DFT results

a single Ir adatom on Cu(110) was studied in RPBE (remark: the same calculation in r2SCAN+rVV10 missed its lab check on metal adatoms; the adatom is metastable, as it's lower once it enters or rearranges the surface), where its adsorption energy from the free atom (negative if bound) equals -4.793 eV.